## 2H-silicon carbide (#186)
DFT-r2SCAN results
phonon thermal conductivity κph in the direction where it is highest, from the Boltzmann equation with r2SCAN at 300 K: 501.56 W m-1 K-1